LaIr (R-3m) | HSEsol | volume 29.8 Å³ per atom
InCdBiBr2Cl4 (C2) | PET-OMAD-S (machine-learned potential) | transverse speed of sound in a polycrystal 1.121 km/s | elastic Debye temperature 118.2 K
HfNbW2C4 (Pmm2) | HSE06 | volume 10.9 Å³ per atom
Sr3PbS4 (Pmmm) | r²SCAN | volume 27.4 Å³ per atom
B2 CoAl (Pm-3m), +1.5% [001]/[110] shear strain | PBEsol+DMFT | largest lasting moment of a d shell in the paramagnet 0.144 μB | largest instantaneous moment of a d shell 1.314 μB | mass enhancement of the quasiparticles 1.381
1T-SnSe2 (P-3m1), +1.12% shear strain between [11-20] and [0001] | HSE06+D3 | mean distance to the nearest neighbour 2.697 Å | shortest distance from Se to its first shell of neighbours 2.697 Å | longest distance from Se to its first shell of neighbours 2.701 Å
AlNbO4 (P2/c), -1% (100) biaxial strain | HSE06 | calculated smallest direct gap 4.964 eV
Ga3TeSe2 (Cm) | r²SCAN+D3(BJ) | shortest distance from Te to its first shell of neighbours 2.626 Å | longest distance from Te to its first shell of neighbours 2.655 Å